With HSE06, we obtain for N on O's site next to interstitial H in InGaZnO4 [P2/m] (with its cations ordered, on the O site with 2 Ga + 2 Zn neighbours at a mean 2.03 Å, net spin 1 μB at charge +1 and 0 μB at charge 0, in a metastable form at charge +1) (remark: one charge is never the lowest (negative U); the pair isn't bound at some charges) a (+/0) thermodynamic transition level above the valence band edge of 0.21 eV and a donor ionization energy (+/0) of 2.81 eV.

With r²SCAN+rVV10, we obtain for an N atom (in a molecule with no bond to the surface; bonded to 2 H and C; accepting an H bond from O) of intact adsorbed BuNH2 on α-cristobalite SiO₂(101) with OSiMe3 and OH coverages of 2.4 and 2.4 nm⁻² (surface coverage 0.61 nm⁻²) (remark: one of several forms of this termination) a N–H bond length of 1.02 Å, a N–C bond length of 1.47 Å, an accepted H-bond length (H···acceptor, O donor) of 1.56 Å and a vertical distance above the highest heavy atom of the adsorbate-free surface of -2.0 Å.

With HISS, we obtain for Sc_Hf in hafnium silicate [I4₁/amd, #141] (M_tot = 1 μ_B at q = 0, M_tot = 0 μ_B at q = -1) (remark: the same atoms are lower as another defect; such values missed their lab check) an effective vibrational energy ħΩ of the charge 0 state along the 0/-1 configuration coordinate of 33 meV, a Franck–Condon shift dFC in charge state -1, from the geometry of charge state 0 of 1.67 eV, a SHR in charge state -1, from the geometry of charge state 0 of 40, an effective vibrational energy ħΩ of the charge -1 state along the 0/-1 configuration coordinate of 37 meV and a PL FWHM (0 K, electron capture, initial charge 0) of 0.65 eV.

With PBE0-D3(BJ)//ωB97X-D3(BJ), we obtain for an intermediate of the gas-phase ligand exchange Sc(N(CH3)2)3 + Zn(C2H5)2 → Sc(N(CH3)2)2(C2H5) + Zn(N(CH3)2)(C2H5) (singlet state, old and new bonds both present) (remark: not checked against measurements) an enthalpy relative to the separated reactants at 298 K of -111.9 kJ mol⁻¹.

With PBEsol, we obtain for the Σ3 (112)[11̄0] symmetric tilt CSL boundary in CsCl-type IrAl with Al substituted by Ni (area per solute atom of 0.88 nm²) (remark: not checked against measurements) a lowest segregation energy, referenced to a substitutional site in bulk IrAl (negative values favour segregation) of -0.35 eV.

With PBEsol on r²SCAN geometries, we obtain for Pd migration by the vacancy mechanism in V2N [P-31m] (on V's site, paired with a vacancy of V) (remark: not checked against measurements; activation energies built on it missed their lab check) a migration barrier in all three dimensions of 2.83 eV and a peak energy of the highest impurity–vacancy exchange step, measured from the most strongly bound impurity–vacancy pair of 0.99 eV.

With r²SCAN+rVV10, we obtain for (001)-oriented polar orthorhombic ZrO₂ (space group Pca2_1) between short-circuited titanium-terminated TiC(111) electrodes (8 cation monolayers, rocksalt TiC epitaxially strained to the ferroelectric, atomically sharp interfaces, monodomain, P referenced to the Fm-3m fluorite phase) (remark: not checked against measurements; the film became distorted at an interface) a polarisation perpendicular to the film for its central atomic structure at E = 0, relative to Fm-3m fluorite of 53.1 μC cm⁻², an electric flux density D at mid-thickness of the film of 52.7 μC cm⁻², a relative change in out-of-plane lattice spacing from bulk to film center at the same in-plane lattice of 0.1 % and a mean out-of-plane polar shift between the cation and anion sublattices in the bulk of 0.29 Å.

Calculations on Me-amd* + O* → CH₃NC(CH₃)NCH₂* + OH* over the Co(0001) slab (Me-amd: N,N'-dimethylacetamidinate) with r²SCAN+rVV10//rev-vdW-DF2 (remark: the same calculation in rev-vdW-DF2 missed its lab check) yield a barrier height from the separately adsorbed reactants of 1.23 eV.

With HSE06 on r²SCAN+rVV10 geometries, we obtain for polar orthorhombic (Pca21) ZrO2 with Ge on 6.25% of the cation sites and Ti on 6.25% of the cation sites (stress-free, one quasi-random Zr28Ge2Ti2O64 cell, lowest unconstrained path found for polarization reversal in 32 formula units) (remark: not checked against measurements; the polar phase is strongly distorted; the path passes a structure below both polar states) a polarisation switching barrier of 0.2 meV per formula unit.

Calculations on the SiBrI₃* → SiBrI₂* + I* elementary reaction on Si-terminated ZrSi₂ ((021) facet, axes c < a < b) with r²SCAN+rVV10//rev-vdW-DF2 (remark: the same calculation in rev-vdW-DF2 missed its lab check; an adsorbed state has a lower form, perhaps behind a barrier; no saddle, as the path falls straight to the products; the top lies below the separated reactants or products) yield a ΔE_max of the proposed path vs. adsorbed reactant of -0.12 eV.

With transition-state theory with Eckart tunneling on PBE0-D3(BJ)//ωB97X-D3(BJ), we obtain for the gas-phase abstraction Ir(EtCp)(CO)2 + CH3 → Ir(cyclo[C(CHCH3)CHCHCHCH])(CO)2 + CH4 (remark: not checked against measurements) a log10(k∞/cm³ molecule⁻¹ s⁻¹) at 100 °C of -15.9, a log10(k∞/cm³ molecule⁻¹ s⁻¹) at 200 °C of -15.5, a log10(k∞/cm³ molecule⁻¹ s⁻¹) at 300 °C of -15.1 and a log10(k∞/cm³ molecule⁻¹ s⁻¹) at 400 °C of -14.7.

With HISS, we obtain for an N vacancy near the interface of Si3N4 on the polar faces of GaN (6.0 Å into the GaN from interface 2, the N face, (000-1), of GaN against Si3N4, at a site bonded to 4 Ga, Fermi level at the VBM of GaN, against N2 molecules) (remark: one site in one model; not checked against measurements) a formation energy of the defect with charge q = +3 of -0.58 eV, a formation energy of the defect with charge q = +2 of 0.28 eV, a formation energy of the defect with charge q = +1 of 1.10 eV, a formation energy of the defect with charge q = 0 of 4.55 eV and a formation energy of the defect with charge q = -1 of 8.09 eV.

Calculations on the Al_Ga-Li_Ga complex in gallium nitride (charge -1, spin 1/2, about C1 symmetry, nucleus: N with 3 Ga at 1.94 Å, with the most spin) with PBEsol on HSE06 geometries yield a ¹⁴N Fermi contact hyperfine constant of 17.6 MHz, a dipolar hyperfine coupling T of ¹⁴N (A∥ = A_iso + 2T) of 24.8 MHz, a quadrupolar coupling constant CQ for nitrogen-14 of 2.07 MHz and a Voronoi spin population of the atom of 0.538 electrons.

With LDA on rescaled PBEsol geometries, we obtain for the B step (close-packed, with a triangular microfacet) on the (111) surface of Cu [Fm-3m] (unreconstructed, one layer high) (remark: not checked against measurements; fitted to a few narrow terraces) a step interaction parameter A (E_int/L = A/w² for step length L and terrace width w) of 197 meV Å.

With RPBE, we obtain for W diffusion along the Σ19 (116)[1-10] symmetric tilt grain boundary in bcc Mo (remark: the same calculation in r2SCAN missed its lab check) a relative energy of substitutional W, referenced to the most stable W state there of 0.00 eV, an energy difference between the substitutional W–vacancy pair on Mo sites and the most stable state of W there of 0.98 eV and an interstitial or interstitialcy W defect energy, with the most stable W state there as zero of 0.34 eV.

With DD-PBE0 on HSE06 geometries, we obtain for the Al_Y-Zr_Y complex in cubic yttrium oxide (charge 0, spin 1/2, on the Y site with 6 O at a mean 2.28 Å and the Y site with 6 O at a mean 2.28 Å, about C1 symmetry, nucleus: Y with 6 O at 2.22 to 2.46 Å, 3.79 Å from the atom with the most spin) a Voronoi spin population of the atom of 0.186 electrons.

Calculations on ZnTe (F-43m) at a substitutional Ga doping level of 2.8×10²⁰ cm⁻³ (Zn-site dopant fraction x = 1.56%) (neutral dopants in a periodic supercell, lattice constants fixed at the undoped r2SCAN+rVV10 values, without SOC) with r²SCAN (remark: not checked against measurements; its carriers are neither clearly free nor bound; the conduction band edge is ill-defined) yield a doping-induced shift of the lowest level of the split conduction band edge (minority spin) of -0.230 eV, a share of the minority-spin CBM spectral weight carried by the lowest split level of 34 %, a minority-spin CB edge shift (doped − undoped), second-lowest split level of 0.072 eV and a host CBM character of the second-lowest CBM-derived minority-spin level of 64 %.

Calculations on a Zn atom (bonded to 4 O; 2.79 Å from the defect) at an O vacancy (charge 0; the missing O was bonded to 3 In and 1 Zn; nearest metals In at 1.9 Å, Zn at 2.3 Å, In at 2.4 Å, In at 2.5 Å and Zn at 2.8 Å) in amorphous In-Ga-Zn oxide (In:Ga:Zn = 2:1:3) with HSE06 on r²SCAN geometries (remark: such values missed their lab check; a learned potential made the glass; it may ionize in a larger cell) yield a ⁶⁷Zn quadrupolar coupling constant C_Q of 21.5 MHz.

With HSE06, we obtain for the Al_Si-As_Si complex in 4H-silicon carbide (most stable configuration of each charge state) (remark: not checked against measurements) a ΔE^f (q = 0, hydrostatic, ΔV/V0 = -1.5%) of 118 meV, a ΔE^f (q = 0, hydrostatic, ΔV/V0 = +1.5%) of -116 meV, a ΔE_form (-2% biaxial strain, (001) plane, q = 0) of 286 meV, a ΔE_form (+2% biaxial strain, (001) plane, q = 0) of -276 meV, a formation enthalpy change of the defect in charge state 0 with uniaxial loading along [100] to -1% strain, preferred orientation of 54 meV and a formation enthalpy change of the defect in charge state 0 with uniaxial loading along [100] to +1% strain, preferred orientation of -58 meV.

Calculations on the reaction N-H* + AlMeCl2 → N-AlCl2* + CH4 (first ligand exchange) on β-Si3N4(0001) with 6.0 NH2 and 6.0 NH per nm² (1.50 nm² cell) with transition-state theory on HSE06-D3(BJ)//r²SCAN+rVV10 (remark: r2SCAN+rVV10 missed its lab check on barriers) yield a log10 of the rate constant (s⁻¹) for reaction from the adsorbed state at 100 °C of -7.4, a log10 of the rate constant (s⁻¹) for reaction from the adsorbed state at 200 °C of -3.0, a log10 of the rate constant (s⁻¹) for reaction from the adsorbed state at 300 °C of -0.1 and a log10 of the rate constant (s⁻¹) for reaction from the adsorbed state at 400 °C of 2.0.

With HSE06, we obtain for the F_O-Sc_Hf complex in o-hafnium oxide [Pca2₁, #29] (charge +1, spin 1/2, on the O site with 3 Hf at a mean 2.10 Å, about C1 symmetry, nucleus: Hf with 7 O at 2.09 to 2.21 Å, 2.14 Å from the atom with the most spin) (remark: a lower, rearranged state exists; the electron may be partly the host's own) a Voronoi spin population of the atom of -0.012 electrons, a spin-up minus spin-down s occupation in the atom's PAW sphere of -0.001 electrons, a p-orbital spin population in the atom's PAW sphere of -0.001 electrons and a d-orbital spin population in the atom's PAW sphere of -0.012 electrons.

Calculations on Cu_Al in luzonite-type Ga₀.₇₅Al₀.₂₅As (ordered alloy, at the chemical-potential limit that minimizes the defect formation energy, μ_Cu = 0 eV and μ_Al = -1.24 eV referenced to the elements) with r²SCAN with HSE06 band edges (remark: the defect may not keep this charge in a larger cell; not checked against measurements) yield an E_form at the VBM (q = +2) of 2.26 eV and an E_form at the VBM (q = +1) of 1.67 eV.

Calculations on hydrolytic Si–H bond scission in Si(SiH₃)₂(OH)–H promoted by the acid H₃O⁺ in aqueous solution (silicon cluster model) (direct reaction in 1 M etchant without forming an adduct, 3 extra explicit solvent waters) with LC-ωPBE-D3(BJ)/SMD//B3LYP-D4 (remark: this method missed its lab check; probably too high, as the hydronium must stay beside the bond) yield a Gibbs energy of activation at 25 °C taken as the largest increase from the reactants or any preceding minimum of 117.6 kJ mol⁻¹ and a log10(k_Eyring/s⁻¹) per bond at 25 °C with 1 mol/L etchant of -7.8.

Calculations on the gas-phase abstraction Ir(acac)3 + CH3 → Ir(CH3C(O)CHC(CH2)O)(acac)2 + CH4 (acac: acetylacetonate) with r²SCAN-D4//ωB97X-D3(BJ) (remark: the same calculation in ωB97M-V missed its lab check on transition metals' reaction enthalpies) yield a H(products) − H(reactants) at 298 K of -53.3 kJ mol⁻¹.